First-principles data

When a ZrNbN(100) slab in P4/nmm, no. 129 (film 6.6 angstroms in thickness) is calculated with TM, the N(E) within ~0.2 eV of E_F is 0.734 states/eV per atom.

We ran optPBE-vdW on Nb5W4Al in P4/mmm, no. 123 and found that its N(E) within ~0.4 eV of E_F is 0.646 states/eV per atom.

We ran r2SCAN on the (0001) surface of Ag6Al in R-3 (4.7 Å film) and found that its E_surf is 0.9 J m⁻².

When a BaOsF6(11-20) slab in R-3m, no. 166 (film 7.5 angstroms in thickness) is calculated with HSE06, the largest atomic spin magnetic moment is 1.216 Bohr magnetons.